Calculated properties

Compound	Symmetry	System	Functional	Remark	Substitution energy [eV]
Hf$_4$TaS$_6$Te$_4$	P$\bar{3}$m1, trigonal	Cl$_\text{Te}$ (site 2 of 2), 1 in 16	rVV10	-	-1.46
Si3GeC4	P-43m	Li substituting for Ge, 1 in 4	GGA-PBEsol	doubtful: it includes the strain energy of another functional's geometry	4.42
Zr$_2$Ti$_3$N$_5$	R$\bar{3}$m, rhombohedral	Ta$_\text{Zr}$, 1 in 8	r²SCAN	-	1.56
Sn$_4$As$_3$	R$\bar{3}$m, rhombohedral	In$_\text{Sn}$ (3-fold site), 1 in 16	r²SCAN	doubtful: it includes the strain energy of another functional's geometry	-0.15
ordered chalcopyrite ZnSnP$_2$	-	In$_\text{Sn}$, 1 in 8	r²SCAN	-	0.25
SnGe$_2$Si$_2$	Cm, monoclinic	As$_\text{Si}$ (site 3 of 4), 1 in 12	PW91	doubtful: it includes the strain energy of another functional's geometry	-0.01
InAl$_2$P$_3$	Cm, monoclinic	Sn$_\text{In}$ (site 2 of 2), 1 in 6	r²SCAN	doubtful: it includes the strain energy of another functional's geometry	1.53
Ga3Al3P5As	P1	Pb substituting for Al (next to 2 As and 2 P), 1 in 6	GGA-PBE	doubtful	2.58
HfTiO4	I-4m2	Pd substituting for Ti, 1 in 5	GGA-PBEsol	-	8.99
P2-NaCoO$_2$	-	Pt$_\text{Co}$, 1 in 8	GGA-PBE	-	2.80
Ta$_2$Se	P4/nmm, tetragonal	Ti$_\text{Ta}$ (8-fold site), 1 in 16	r²SCAN+D3(BJ)	-	-1.22
4H-SiC	P6$_3$mc, hexagonal	Sb$_\text{Si}$ (site 1 of 2), 1 in 16	PET-OMat-S (machine-learned potential)	-	3.64